RuNiAgAl2 [I4mm], (110) surface, 6.3 Å film
functional: PBE
work function: 4.74 eV

WTaN₂(112̄0) surface [P6̄m2, hexagonal], 5.8-Å-thick slab
functional: PBEsol
γ_surf: 2.56 J/m²

Si₂AsP, neutral arsenic-on-phosphorus antisite (site 1 of 3) in a sheet, 36-atom host supercell
functional: LDA
remark: doubtful
calculated width of the largest electronic gap close to EF: 1.756 eV
calculated highest occupied to lowest unoccupied eigenvalue gap: 1.756 eV

Au(100) surface [I4/mmm, tetragonal], 11.9-Å-thick slab
functional: LDA
γ_surf: 1.55 J/m²
observed: Au (Fm-3m): mean surface energy 1.41 J/m² (at melting point, in vacuum, zero creep)

Hf2Ti3C5 [R-3m], W substituting for Ti (site 2 of 2), 16.7% W
functional: PBE
near-Fermi-level density of states (DOS, window half-width ≈ 0.4 eV): 0.204 states/eV per atom

GaNi₂Sb(100) surface [Pmn2₁, orthorhombic], 5.5-Å-thick slab
functional: PBEsol
work function: 4.75 eV

MoW₂ [P3̄m1, trigonal], neutral molybdenum-on-tungsten antisite, 27-atom host supercell
functional: vdW-DF-C09
near-Fermi-level density of states (DOS, window half-width ≈ 0.4 eV): 0.530 states/eV per atom

CoFeMn [I4mm, tetragonal]
functional: PET-OMat-S (machine-learned potential)
lowest optical-branch frequency at the BZ center (negative for an imaginary mode): 229.9 cm⁻¹